SevenNet-l3i5+D3(BJ) (machine-learned potential) run on ordered Ga0.5Al0.5As0.5Sb0.5 in R3m, #160 finished: elastic constant C44 = 22.71 GPa
WC run on ordered Cd0.75Zn0.25Se in R-3m, #166 (remark: doubtful: it includes the strain energy of another functional's geometry) finished: formation energy = -0.46 eV/atom
PET-OMat-S (machine-learned potential) run on AuZn in Fd-3m finished: lowest optical phonon at the zone centre (negative if imaginary) = 88.34 cm⁻¹
PBEsol run on KYTiO4 in P4/nmm, #129 finished: mean electron effective mass = 0.77 m_e